Computed values

| formula | space group | case | theory | remark | work function [eV] |
|---|---|---|---|---|---|
| Nb3Ga2C | P4132 | (001) surface, 5.3 Å film | DFT (PBEsol) | - | 3.81 |
| Zr2ZnIn | P4/mmm, no. 123 | (110) surface plane, 8.6 Å slab | r2SCAN+D3(BJ) | - | 3.85 |
| Hf4GeC2P | P-6m2, no. 187 | (11-20) surface plane, 6.6 Å slab | r2SCAN meta-GGA | - | 3.41 |
| SrCu2As2 | P4/nmm | (100) surface, 4.2 Å film | r2SCAN meta-GGA | - | 3.86 |
| BaMoF6 | - | film with its surfaces parallel to the (11-20) planes, thickness t ≈ 11 Å (ordered-cell indices), H substitution at the outermost F sites | DFT (PBEsol) | - | 4.99 |
| VS2 | Cmce | sheet, 1 layer | rev-vdW-DF2+SOC | - | 6.12 |
| Zr6CO2 | P-31m, no. 162 | (10-10) surface plane, 9.7 Å slab | DFT (PBEsol) | - | 3.11 |
| HfPdNi | I4mm | (100) surface, 8.2 Å film | DFT (PBEsol) | - | 4.07 |
| ordered MoGe0.5Si1.5 | P4mm, no. 99 | (110) surface plane, 9.1 Å slab | rev-vdW-DF2 | - | 4.45 |
| Y3Co2Sn3 | C2/m | (010) surface, 8.6 Å film | r2SCAN meta-GGA | - | 4.28 |
| Ca2In3 | Fdd2, no. 43 | (100) surface plane, 8.1 Å slab | HSE06 hybrid DFT | - | 3.40 |
| La2Cu2O5 | Pbam, no. 55 | (010) surface plane, 15.6 Å slab | r2SCAN+D3(BJ) | - | 4.05 |
| CoO2 (cobalt(IV) oxide) | - | Pd_Co defect in a sheet, substitution level 1/12 | r2SCAN meta-GGA | - | 8.06 |
| RuRh3 | P6_3/mmc, no. 194 | (0001) surface plane, 8.6 Å slab | SG4 | - | 5.17 |
| YNiSn | P-62m, no. 189 | (10-10) surface plane, 6.2 Å slab | optPBE-vdW | - | 3.51 |
| NbMoSe3Te | Pmn21 | sheet, 1 layer | DFT-LDA | doubtful | 5.66 |
| CuZnOS | P3m1, no. 156 | (11-20) surface plane, 10.0 Å slab | vdW-DF2 | - | 5.98 |
| Nb2CSe2 | R-3m, no. 166 | ultrathin sheet, 2 monolayers | r2SCAN+rVV10 | doubtful: the differences between the cells may be largely numerical noise or rounding | 5.22 |
| Sr2ZnPAs | - | film with its surfaces parallel to the (100) planes, thickness t ≈ 14 Å (ordered-cell indices), Bi substitution at the outermost P sites | DFT (PBEsol) | - | 3.38 |
| Ce2Ni2Sn | Immm, no. 71 | (010) surface plane, 11.5 Å slab | PBEsol+SOC | - | 4.02 |
| Sr2NiCu | R3m | (11-20) surface, 6.2 Å film | DFT (PBEsol) | - | 3.02 |
| UHg2 | P6/mmm, no. 191 | (10-10) surface plane, 17.6 Å slab | DFT-LDA | - | 4.82 |
| ZrNiCuAl | F-43m, no. 216 | (110) surface plane, 6.5 Å slab | DFT (PBEsol) | - | 4.13 |
| CaFe2SiP | - | film with its surfaces parallel to the (100) planes, thickness t ≈ 8 Å | HSE06 hybrid DFT | doubtful | 3.80 |
| TaSn2 | P6_222, no. 180 | (11-20) surface plane, 6.2 Å slab | HSE06 hybrid DFT | - | 4.20 |
| Ta2Fe3Ga | P6_3/mmc, no. 194 | (10-10) surface plane, 4.2 Å slab | HSE06 hybrid DFT | doubtful | 4.17 |
| Mg6Ir2Ag | P-3m1, no. 164 | (10-10) surface plane, 7.9 Å slab | TASK | - | 3.50 |
| La3FeC3 | Cmcm, no. 63 | (001) surface plane, 8.2 Å slab | r2SCAN meta-GGA | doubtful | 3.02 |
| BaSrPdAg | F-43m | (110) surface, 16.2 Å film | DFT-LDA | - | 2.47 |
| Ti8Si | I4/mmm, no. 139 | (100) surface plane, 17.2 Å slab | HSE06 hybrid DFT | - | 3.69 |
| Hf2Nb2CN2 | Imm2, no. 44 | (100) surface plane, 11.0 Å slab | r2SCAN meta-GGA | - | 3.03 |
| AgCu8 | R-3, no. 148 | (0001) surface plane, 18.8 Å slab | r2SCAN+SOC | - | 4.79 |